DFT results

According to r2SCAN+rVV10, a film of orthorhombic YAlO$_3$(001) on rhombohedral BiAlO$_3$(11$\bar{2}$0) has a minimum atom–atom distance between film and substrate of 1.87 Å.
At the r2SCAN+rVV10 level, a film of body-centered cubic Ta(111) on InSe(0001) [P$\bar{6}$m2] shows a minimum atom–atom distance between film and substrate of 2.55 Å and an interface dipole of -1.31 eV.
At the r2SCAN+rVV10 level, Fm-3m Al(111) on Cmcm MgTi2O5(001) (remark: this method failed a lab check: work of separation) shows a work per unit area to separate the interface into two free surfaces of 1.03 J/m².
According to DFT-r2SCAN, YRu$_4$Si$_2$ in P4$_2$/mnm, tetragonal has a bulk elastic modulus of 217 GPa.
At the r2SCAN+rVV10 level, a film of full-Heusler Co$_2$FeSi(111) on 4H-CdBr$_2$(0001) [4H polytype] shows a minimum atom–atom distance between film and substrate of 2.53 Å and an interface dipole of 0.101 eV.
According to r2SCAN+rVV10, P42/mnm MgF2(100) on I-42d AgInTe2(110) has a work per unit area to separate the interface into two free surfaces of 0.351 J/m², a minimum atom–atom distance between film and substrate of 2.31 Å and an interface dipole of 0.277 eV.
According to r2SCAN+rVV10, the olivine-type BeAl$_2$O$_4$(100)–Pt(001) interface (remark: this method failed a lab check: a work of adhesion's change between two substrates) has a reversible work per unit area to separate the interface into two free surfaces of 1.83 J/m², an interfacial work of adhesion (bounded above by 2γ of the metal) of 1.83 J/m² and a Young's contact angle of 106 °.
At the r2SCAN+rVV10 level, a film of hexagonal V$_2$AlC(0001) on hexagonal MoTe$_2$(0001) shows a minimum atom–atom distance between film and substrate of 2.61 Å and an interface dipole of 0.502 eV.
According to r2SCAN+rVV10 with HSE06 band edges, C2/c Y2MoO6(100) on P-4m2 Ga2AsP(001) [zincblende (100)] has a band offset VBM(film) − VBM(substrate) of -2.85 eV and a band offset CBM(film) − CBM(substrate) of -1.27 eV.
According to HSE06 + spin-orbit coupling, the InGaAs (In content 43.75%)/InAlAs (In content 56.25%) heterojunction on In$_{0.375}$Al$_{0.625}$As(001) has a band offset CBM(second layer) − CBM(first layer) of 0.403 eV, a band offset VBM(first layer) − VBM(second layer) of 0.195 eV, a calculated energy gap of the first layer of 0.719 eV and a calculated energy gap of the second layer of 1.32 eV.
According to HSE06 + spin-orbit coupling, the AlAs/GaAsSb (Sb content 68.75%) heterojunction on In$_{0.25}$Ga$_{0.75}$As(001) has a band offset CBM(second layer) − CBM(first layer) of 0.156 eV, a band offset VBM(first layer) − VBM(second layer) of -1.27 eV, a calculated energy gap of the first layer of 1.84 eV and a calculated energy gap of the second layer of 0.727 eV.
At the r2SCAN+rVV10 with HSE06 band edges level, a 3C-Ag(111)/cubic GaSb(111)B Schottky contact, lattice match 2 (remark: this method failed a lab check: a barrier's change between two metals on one substrate) shows an electron injection barrier of 0.422 eV and a hole injection barrier of 0.192 eV. Experiment gives Ag on GaSb a Schottky barrier for electrons of 0.45 eV (300 K, n-type; average where reported values spread).
According to r2SCAN+rVV10, a film of face-centered cubic Pt(111) on cubic ZnTe(110), lattice match 2 has a minimum atom–atom distance between film and substrate of 2.47 Å and an interface dipole of 1.49 eV.
At the DFT-r2SCAN level, Hf2RuZn in Fm-3m shows a shear modulus μ of 55 GPa and an E-modulus of 149 GPa.
At the r2SCAN+rVV10 with HSE06 band edges level, P63/mcm Ti5Si3(10-10) on Fm-3m Li3Sb(110) (remark: this method failed a lab check: a barrier's change between two metals on one substrate) shows an electron injection barrier of 0.508 eV and a hole injection barrier of 0.520 eV.
According to r2SCAN+rVV10 with HSE06 band edges, R3c BiFeO3(11-20) on R-3m Ba3V2O8(01-12) has a band offset VBM(film) − VBM(substrate) of 0.924 eV and a band offset CBM(film) − CBM(substrate) of -1.04 eV.
According to r2SCAN+rVV10, Ir(001) on TiN(001) (rock salt structure) has a reversible work per unit area to separate the interface into two free surfaces of 3.49 J/m², an interfacial work of adhesion (bounded above by 2γ of the metal) of 3.49 J/m², a Young's contact angle of 90.9 ° and a film–substrate separation of 2.12 Å.
According to DFT-r2SCAN, Er$_2$RuIr(114) surface in P4/mmm, tetragonal has a vacuum work function of 3.4 eV.
At the r2SCAN+rVV10 level, a film of hexagonal ZnS(10$\bar{1}$0) [4H polytype] on orthorhombic Cu$_3$AsS$_4$(010) shows a work per unit area to separate the interface into two free surfaces of 0.614 J/m², a minimum atom–atom distance between film and substrate of 2.28 Å and an interface dipole of 0.251 eV.
According to r2SCAN+rVV10 with HSE06 band edges, a film of cubic GaP(110) on orthorhombic CdP$_2$(110), lattice match 3 has a band offset VBM(film) − VBM(substrate) of 0.575 eV and a band offset CBM(film) − CBM(substrate) of 0.670 eV.
At the r2SCAN+rVV10 level, a film of hexagonal PdTe(0001) on rhombohedral Ga$_2$O$_3$(0001) shows a minimum atom–atom distance between film and substrate of 2.23 Å and an interface dipole of -0.445 eV.
At the r2SCAN+rVV10 with HSE06 band edges level, a film of cubic Xe(100) on chalcopyrite-type CuPN$_2$(101) shows a band offset VBM(film) − VBM(substrate) of -2.66 eV and a band offset CBM(film) − CBM(substrate) of 1.02 eV.
According to r2SCAN+rVV10 with HSE06 band edges, Fm-3m TiN(100) on P4/nmm Bi2OS2(001) (remark: this method failed a lab check: a barrier's change between two metals on one substrate) has a hole injection barrier of 1.38 eV.
At the r2SCAN+rVV10 with HSE06 band edges level, a body-centered cubic Na(100)/cubic NaBr(100) Schottky contact (remark: this method failed a lab check: a barrier's change between two metals on one substrate) shows an electron injection barrier of 0.581 eV and a hole injection barrier of 4.76 eV.